Simulation summary

DD-PBE0 on HSE06 geometries run on bixbyite In₂O₃, nearest-neighbor Zn_In–Zr_In pair, charge +1, spin 1/2, on the In site with 6 O at a mean 2.19 Å and the In site with 6 O at a mean 2.19 Å, about C1 symmetry, nucleus: In with 6 O at 2.12 to 2.26 Å, 2.26 Å from the atom with the most spin finished: CQ(¹¹⁵In) = 170 MHz, spin-up minus spin-down electron count in the atom's Voronoi cell = -0.006 electrons